Simulation summary

At the r2SCAN-L level, a neutral vacant selenium site (3-fold site) in LaRh6Se8 (R-3, no. 148) (30-atom supercell) shows a density of states within about 0.4 eV of the Fermi energy of 0.536 states/eV per atom.
According to DFT-HSE06, C3Nb5W (P3m1, no. 156) has a density of states within about 0.4 eV of the Fermi energy of 0.292 states/eV per atom.
At the rVV10 level, a nitrogen atom occupying a selenium lattice site (site 2 of 3) in Mo3S5Se3Ti (Cm, no. 8) (1 out of 6) shows a density of states within about 0.4 eV of the Fermi energy of 0.410 states/eV per atom.
According to DFT-r2SCAN, In2LiPt (Fm-3m, no. 225) has a density of states within about 0.4 eV of the Fermi energy of 0.220 states/eV per atom.
At the DFT-HSE06 level, niobium subcarbide (Pnma, no. 62) shows a density of states within about 0.4 eV of the Fermi energy of 0.222 states/eV per atom.
At the DFT-r2SCAN level, V3Si5Ge (C2) shows a density of states within about 0.4 eV of the Fermi energy of 0.445 states/eV per atom and a formation energy referenced to the P6422 phases of VSi2 and VGe2 of 17.67 meV atom⁻¹.
At the r2SCAN+rVV10 level, ordered Sn0.6Si0.4 (Imma, no. 74) shows a density of states within about 0.4 eV of the Fermi energy of 0.087 states/eV per atom.
According to DFT-PBEsol, a neutral Al interstitial in Ga2Al3 (R-3m) (65-atom cell) has a density of states within about 0.4 eV of the Fermi energy of 0.367 states/eV per atom.